Simulation summary

Formula	System	Functional	Result
reaction intermediate for Ge–Si bond cleavage by OH⁻ in the SiGe cluster model GeH2(SiH3)-SiH3 in aqueous solution	4 further explicit waters, etchant at 1 mol/L, direct path with no adduct; at this point: with the bond broken and a new group on the center	ωB97M-V/SMD//B3LYP-D4	intrinsic atomic orbital (IAO) charge on the Ge center 0.64 e; charge of the departing Si atom in the intrinsic atomic orbital basis -0.28 e; Wiberg bond order of the new Ge–O bond 0.71
third transition state (TS3) on the pathway in which HF2⁻ attacks Ge(SiH3)(OH)2-SiH3 (a cluster representing SiGe) in water and cleaves its Ge–Si bond	6 further explicit waters, etchant at 1 mol/L, associative path; at this point: 2 H transfers	ωB97M-V/SMD//B3LYP-D4	intrinsic atomic orbital (IAO) charge on the Ge center 1.35 e; charge of the departing Si atom in the intrinsic atomic orbital basis -0.26 e
third transition state in the aqueous cleavage of the Ge-Ge bond of Ge(GeH3)(OH)2-GeH3 (a cluster model of germanium) by F⁻	no further explicit waters, etchant at 1 mol/L, associative path; at this point: H transfer	ωB97M-V/SMD//B3LYP-D4	intrinsic atomic orbital (IAO) charge on the Ge center 1.37 e; charge of the departing Ge atom in the intrinsic atomic orbital basis -0.06 e
SiGe cluster model GeH2(SiH3)-SiH3 in the intermediate state of its Ge–Si bond-breaking reaction with HF in water	1 further explicit water, etchant at 1 mol/L, direct path with no adduct; at this point: with the bond broken and a new group on the center	ωB97M-V/SMD//B3LYP-D4	intrinsic atomic orbital (IAO) charge on the Ge center 0.71 e; charge of the departing Si atom in the intrinsic atomic orbital basis -0.28 e; Wiberg bond order of the new Ge–F bond 0.53
intermediate in the aqueous cleavage of the Ge-Ge bond of GeH3-GeH3 (a cluster model of germanium) by water (helped by H3PO4)	3 further explicit waters, etchant at 1 mol/L, direct path with no adduct; at this point: with the bond broken and a new group on the center	ωB97M-V/SMD//B3LYP-D4	intrinsic atomic orbital (IAO) charge on the Ge center 0.83 e; charge of the departing Ge atom in the intrinsic atomic orbital basis -0.28 e; Wiberg bond order of the new Ge–O bond 0.67